First-principles data

low quartz (silica), F_O–V_O pair, charge +1, atom: F with 2 Si at 1.73 to 1.83 Å, part of the defect by r²SCAN => Bader charge of F (ground state) -0.89 e
a-InGaZnO4 (cooling rate 3 K/ps), O atom (neighbours Ga at 1.94 Å (which has 5 O), Ga at 1.99 Å (5 O), In at 2.24 Å (5 O), In at 2.30 Å (6 O); 1.74 Å from the defect) at an O vacancy (charge +2; the missing O was bonded to 3 Ga; nearest metals Ga at 1.7 Å, Ga at 2.1 Å, Ga at 2.7 Å, Ga at 2.7 Å and In at 3.3 Å) by HSE06 ΔSCF on r²SCAN geometries (remark: not checked against measurements; a learned potential made the glass; includes a lasting rearrangement of the glass; without the cell's charged background, about 0.2 eV higher per unit of positive charge) => core-level O 1s binding-energy shift (relative to its element's mean in the defect-free film) 0.05 eV
HfO2(-111) (monoclinic phase, bare surface), reaction Hf* + ZrCl4(g) → [1 Zr in Hf's place]* + HfCl4(g) at a top Hf atom (originally bonded to 6 O), simulation cell with a 1.31 nm² cross-section parallel to the surface by RPBE//r²SCAN+rVV10 (remark: not checked against measurements) => reaction energy of the conversion 0.01 eV